{"formula": "N2O adsorbed on Cl-terminated Si(100)-(2×1) with one Cl per dimer atom", "case": "coverage 0.85 per nm², reacted: split into N2 (unbound) and O (on Si), 1 N-O bond opened", "xc": "ωB97M-V//r2SCAN+rVV10", "remark": "not checked against measurements; other products may be lower", "reaction energy for chemisorption from the gas, with reaction at the surface (negative = exothermic) [eV]": -5.49}
{"formula": "ZnEt2 adsorbed on Si0.5Ge0.5(100), with OH on each dimer's Si and H on its Ge, on alternate sides of the row", "case": "coverage 0.82 per nm², reacted: split into ZnC2H5 (on Ge and O) and C2H5 (on Si), 1 Zn-C bond opened", "xc": "ωB97M-V//r2SCAN+rVV10", "remark": "not checked against measurements; one random arrangement of the alloy; other products may be lower", "reaction energy for chemisorption from the gas, with reaction at the surface (negative = exothermic) [eV]": -1.50}
{"formula": "NF3 on clean RuAl(110)", "case": "coverage 1.00 per nm², reacted: split into N (on Al and Ru) and 3 × F (on Al and Ru), 3 F-N bonds opened", "xc": "r2SCAN+rVV10", "remark": "this method missed its lab check; other products may be lower", "reaction energy for chemisorption from the gas, with reaction at the surface (negative = exothermic) [eV]": -10.45}
{"formula": "CF2 over Ru(0001) partly covered by a (2×2) O adlayer of one-quarter monolayer in hcp threefold hollows", "case": "coverage 0.99 per nm², reacted: split into CF (on Ru) and F (on Ru), 1 C-F bond opened", "xc": "vdW-DF2", "remark": "not checked against measurements; other products may be lower", "reaction energy for chemisorption from the gas, with reaction at the surface (negative = exothermic) [eV]": -2.78}
{"formula": "AlMe3 adsorbed on fluorinated anatase TiO2(001), with 4.7 terminal F per nm²", "case": "coverage 0.78 per nm², reacted: split into AlCH3 (on F and O) and C2H6 (unbound), 2 Al-C bonds opened and 1 C-C bond formed", "xc": "RPBE-D3//r2SCAN+rVV10", "remark": "not checked against measurements; electrons probably enter the slab's conduction band, so it's sensitive to the cell and method; the real surface's reconstruction is left out; counts from the monomer, though the vapour can be largely dimers; other products may be lower", "reaction energy for chemisorption from the gas, with reaction at the surface (negative = exothermic) [eV]": -2.49}
{"formula": "NO adsorbed on amorphous SiO2 functionalized with Si-CH3 groups at 4.1 per nm²", "case": "coverage 0.69 per nm², reacted: CH3NO (with CH3 from the surface, on Si)", "xc": "ωB97M-V//r2SCAN+rVV10", "remark": "not checked against measurements; one small patch, and a learned potential made the glass; other products may be lower", "reaction energy for chemisorption from the gas, with reaction at the surface (negative = exothermic) [eV]": -0.74}
{"formula": "H2O on clean amorphous HfO2", "case": "coverage 0.84 per nm², reacted: split into OH (on Hf) and H (on O), 1 O-H bond opened", "xc": "rev-vdW-DF2//r2SCAN+rVV10", "remark": "not checked against measurements; one small patch, and a learned potential made the glass; other products may be lower", "reaction energy for chemisorption from the gas, with reaction at the surface (negative = exothermic) [eV]": -1.66}
{"formula": "atomic O adsorbed on hydroxylated MgO(111), with 13.1 bridging OH per nm²", "case": "coverage 1.09 per nm², reacted: O2H (with OH from the surface, on Mg)", "xc": "r2SCAN+rVV10", "remark": "not checked against measurements; other products may be lower", "reaction energy for chemisorption from the gas, with reaction at the surface (negative = exothermic) [eV]": -1.96}
{"formula": "NbCl5 adsorbed at the bare (0001) face of α-Al2O3", "case": "coverage 0.73 per nm², reacted: split into NbCl4 (on Al and O) and Cl (on Al), 1 Nb-Cl bond opened", "xc": "ωB97M-V//r2SCAN+rVV10", "remark": "not checked against measurements; other products may be lower", "reaction energy for chemisorption from the gas, with reaction at the surface (negative = exothermic) [eV]": -3.69}
{"formula": "AlMe2(OiPr) adsorbed on fluorinated wurtzite ZnO(10-10), with 11.9 F per nm²", "case": "coverage 0.75 per nm², reacted: split into AlC3H7OF (with F from the surface, on F, O and Zn) and C2H6 (unbound), 2 Al-C bonds opened and 1 C-C bond formed", "xc": "rev-vdW-DF2//r2SCAN+rVV10", "remark": "not checked against measurements; electrons probably enter the slab's conduction band, so it's sensitive to the cell and method; counts from the monomer, though the vapour can be largely dimers; the surface is metastable, as it has a lower form; other products may be lower", "reaction energy for chemisorption from the gas, with reaction at the surface (negative = exothermic) [eV]": -3.21}
{"formula": "SiMe2Cl2 adsorbed on bare TiN(100)", "case": "coverage 0.86 per nm², reacted: split into SiC2H6Cl (on Ti) and Cl (on Ti), 1 Si-Cl bond opened", "xc": "r2SCAN+rVV10", "remark": "this method missed its lab check; other products may be lower", "reaction energy for chemisorption from the gas, with reaction at the surface (negative = exothermic) [eV]": -1.78}
{"formula": "ZrCl4 on bare C-type (bixbyite) In2O3(111)", "case": "coverage 0.56 per nm², reacted: split into ZrCl3 (on In and O) and Cl (on In), 1 Zr-Cl bond opened", "xc": "rev-vdW-DF2//r2SCAN+rVV10", "remark": "not checked against measurements; other products may be lower", "reaction energy for chemisorption from the gas, with reaction at the surface (negative = exothermic) [eV]": -2.91}